Computed values

Calculations on MnWAs$_2$ (#31) with r²SCAN yield an energy of formation of -0.18 eV/atom.

With r²SCAN, we obtain for Ag8Zn2Ga (C2/m) an energy of formation of -0.01 eV/atom.

With r²SCAN, we obtain for Ir$_2$TiZrCa (#119) an energy of formation of -0.76 eV/atom.

With r²SCAN, we obtain for IrFeB (#43) an energy of formation of -0.20 eV/atom.

Calculations on Cu$_6$Ni$_6$La (#71) with r²SCAN yield an energy of formation of -0.06 eV/atom.

With r²SCAN, we obtain for AgLaOSe (#129) an energy of formation of -2.22 eV/atom.

With r²SCAN, we obtain for Be$_2$Na$_3$F$_8$ (#166) an energy of formation of -2.96 eV/atom.

With r²SCAN, we obtain for V8Os (I4/mmm) an energy of formation of -0.19 eV/atom.

Calculations on CrNi9Sb2 (P4/mmm) with r²SCAN yield an energy of formation of -0.05 eV/atom.

Calculations on TaI4 (P-1) with r2SCAN+rVV10 yield an energy of formation of -0.52 eV/atom.

With r²SCAN, we obtain for Ca5MgZn2 (I4/mcm) an energy of formation of -0.15 eV/atom.

Calculations on AlK$_2$HF$_4$ (#123) with r²SCAN yield an energy of formation of -2.87 eV/atom.